Calculated properties

| compound | case | functional | remark | result |
|---|---|---|---|---|
| SiH4-adsorbed hydroxylated α-Al2O3 (0001) surface, 15.3 bridging OH groups/nm² | coverage 0.73 per nm², intact | r²SCAN+rVV10 | - | Q_Bader(adsorbate), net 0.00 e; shift in the local vacuum level above the surface upon adsorption 0.12 eV |
| bare Mo(110) surface | MoCl5 adsorbed, 1.12 nm² cell | r²SCAN+rVV10 | a lower, reacted state exists | dipole moment change per cell upon adsorption (positive end outward = positive) -0.53 e Å; ΔWF upon adsorption 0.80 eV; ZPE correction to E_ads 0.01 eV; harmonic adsorption entropy at 250 °C and 1 bar -188 J/(mol K) |